Simulation summary

Calculations on the reaction Mo(PhEt)(PhEt·H)* + H2 → MoH(PhEt)(PhEt·H)* + H* (with that H on an atom that held the fragment, and then MoC16H22 leaves to the gas) on product state of O-H* + Mo(PhEt)2 → O-Mo(PhEt)(PhEt·H)* on a-SiO2 at 4.1 OH nm⁻² (surface cell area 1.45 nm²) with ωB97M-V//r²SCAN+rVV10 (remark: not checked against measurements; one patch of a glass that a learned potential made; the precursor's own reaction is doubtful; the slab has a lower form) yield an adsorbed-product state energy with respect to the isolated reactants of -0.09 eV, a reaction energy including product desorption, relative to the separated reactants of 1.35 eV and an energy of desorption of the volatile product of 1.45 eV.

With transition-state theory on ωB97M-V//r²SCAN+rVV10, we obtain for (cyclopentadienyl)tris(dimethylamido)hafnium adsorbed on a-HfO2 surface covered with fluorine at 6.7 atoms/nm² (surface cell area 1.19 nm², p = 10 Pa) (remark: not checked against measurements; one patch of a glass that a learned potential made; the slab has a lower form) a log10 θ_eq of the intact molecule at 250 °C, neglecting reactions of 0.0.

With transition-state theory on r²SCAN+rVV10, we obtain for the reaction Si2Cl6 → SiCl3* + SiCl3* at a full inhibitor layer of aniline (bound by aniline → C6H6N* + ½ H2; 4.5 per nm²) on clean TiN(100) (surface cell area 1.78 nm², p = 10 Pa) (remark: not checked against measurements; a higher saddle may lie on the way; its electronic state is in doubt; other bonds change too; the inhibitors move aside, over an unknown barrier; with estimated vibrations) a log10 of the frequency factor for reaction of the adsorbed molecule in s⁻¹ at 400 °C of 11.8 and a log10 k_fwd (k_fwd in s⁻¹, adsorbed reactant) at 400 °C of -11.7.

With transition-state theory on rev-vdW-DF2//r²SCAN+rVV10, we obtain for the reaction O-H* + Ru(tmm)(CO)3 → O-Ru(CO)3(tmm·H)* (Ru(tmm)(CO)3 = tricarbonyl(trimethylenemethane)ruthenium) on GaN(0001) with 3/4 ML OH and 1/4 ML H2O on the top-layer Ga atoms (surface cell area 1.05 nm², p = 10 Pa) (remark: this method missed its lab check on sticking probabilities; includes a surface proton's move; other bonds change too; the polar slab has an unscreened field; the product can fall back, so it assumes a further step that takes 1 s; the slab has a lower form; with estimated vibrations) a common logarithm of the net per-site reaction rate in s⁻¹ at 150 °C, competition from other reactions ignored of -17.3, a common logarithm of the net per-site reaction rate in s⁻¹ at 250 °C, competition from other reactions ignored of -16.7, a common logarithm of the net per-site reaction rate in s⁻¹ at 350 °C, competition from other reactions ignored of -16.3 and a common logarithm of the net per-site reaction rate in s⁻¹ at 450 °C, competition from other reactions ignored of -15.9.

With transition-state theory on r²SCAN+rVV10, we obtain for Mo(CO)6 adsorbed on a full inhibitor layer of aniline (bound by aniline → C6H6N* + ½ H2; 2.7 per nm²), less one molecule per cell, on bare W(110) (1.48 nm² cell) (remark: not checked against measurements; with estimated vibrations) a log10 k_des (k_des in s⁻¹) for desorption of the intact molecule at 150 °C of 12.0.

With transition-state theory on r²SCAN+rVV10, we obtain for TiBr4 adsorbed on a full inhibitor layer of butanethiol (bound by BuSH → C4H9S* + ½ H2; 5.7 per nm²), less one molecule per cell, on bare Ru(0001) slab (surface cell area 1.57 nm²) (remark: not checked against measurements; it binds more strongly between the inhibitors; the adsorbed precursor is ionized, so this holds only at about one per cell; with estimated vibrations) a molecular desorption activation energy from the local Arrhenius slope at 400 °C of 0.95 eV, a log10 of the pre-exponential for desorption of the adsorbed molecule without reaction, in s⁻¹, at 400 °C of 16.8, a log10 k_des (k_des in s⁻¹) for desorption of the intact molecule at 250 °C of 7.6, a log10 k_des (k_des in s⁻¹) for desorption of the intact molecule at 400 °C of 9.7 and a log10 k_des (k_des in s⁻¹) for desorption of the intact molecule at 550 °C of 10.9.

With HSE06-D3(BJ)//r²SCAN+rVV10, we obtain for the reaction N-H* + HfCl4 → N-HfCl3* + HCl at a full inhibitor layer of (3-aminopropyl)triethoxysilane (bound by APTES → SiC9H22NO3* + H*; 1.7 per nm²), less one molecule per cell, on amorphous Si3N4 with 4.3×10¹⁴ cm⁻² NH2 and 4.3×10¹⁴ cm⁻² NH (surface cell area 1.16 nm²) (remark: not checked against measurements; an unconfirmed saddle; its edge-sharing tetrahedra may be unusually reactive; one patch of a glass that a learned potential made; the slab has a lower form) an apparent barrier (transition state vs. separated reactants) of -1.93 eV, an activation energy E_a referenced to the adsorbed state of 0.73 eV and a ΔE‡ shift of the TS level by the inhibitor (inhibited − uninhibited, best site on each) of -0.43 eV.

With optB88-vdW//r²SCAN+rVV10, we obtain for the reaction O-H* + Ru(dmbd)(CO)3 → O-Ru(CO)3(dmbd·H)* (Ru(dmbd)(CO)3 = tricarbonyl(2,3-dimethylbutadiene)ruthenium) on non-crystalline InGaZnO4 with 6.9 surface OH groups per square nanometer (surface cell area 1.16 nm²) (remark: r2SCAN+rVV10 missed its lab check on barriers; a lower path may exist; one patch of a glass that a learned potential made; the slab has a lower form) an activation energy E_a referenced to the adsorbed state of 1.72 eV and an apparent barrier (transition state vs. separated reactants) of 0.70 eV.

Calculations on the reaction Ru(EtCp)2 → C14H17Ru* + H* (by C-H scission; Ru(EtCp)2 = bis(ethylcyclopentadienyl)ruthenium) at a full inhibitor layer of butylsilane (bound by SiH3(nBu) → SiC4H11* + ½ H2; 6.1 per nm²), less one molecule per cell, on bare Cu(111) (1.48 nm² cell, gas at 10 Pa) with transition-state theory on optB88-vdW//r²SCAN+rVV10 (remark: not checked against measurements; a product has no bond to the surface, and might desorb; an unconfirmed saddle; assumes that the H is carried off; with estimated vibrations) yield a common logarithm of the net per-site reaction rate in s⁻¹ at 150 °C, competition from other reactions ignored of -22.0, a common logarithm of the net per-site reaction rate in s⁻¹ at 250 °C, competition from other reactions ignored of -17.9 and a common logarithm of the net per-site reaction rate in s⁻¹ at 350 °C, competition from other reactions ignored of -15.1.

With transition-state theory on r²SCAN+rVV10, we obtain for H2 adsorbed on amorphous MoO3 with 4.1 OH per nm² (a model of molybdenum's native oxide), carrying the product of O-H* + MoF6 → O-MoF5* + HF (1.46 nm² cell) (remark: not checked against measurements; one patch of a glass that a learned potential made; the precursor's own reaction is doubtful) a log10 of the pre-exponential for desorption of the adsorbed molecule without reaction, in s⁻¹, at 250 °C of 12.5, a log10 k_des (k_des in s⁻¹) for desorption of the intact molecule at 150 °C of 12.7, a log10 k_des (k_des in s⁻¹) for desorption of the intact molecule at 250 °C of 12.6, a log10 k_des (k_des in s⁻¹) for desorption of the intact molecule at 350 °C of 12.6 and a log10 k_des (k_des in s⁻¹) for desorption of the intact molecule at 450 °C of 12.6.

Calculations on H2 adsorbed on Si(100)-(2×1), with one H on each dimer atom, carrying the product of MoOCl4 → MoOCl3* + Cl* (opening one of the surface's Si-Si bonds) (surface cell area 1.18 nm²) with HSE06-D3(BJ)//r²SCAN+rVV10 (remark: not checked against measurements; the precursor's own reaction is doubtful) yield a molecular adsorption energy (negative if bound) of -0.08 eV.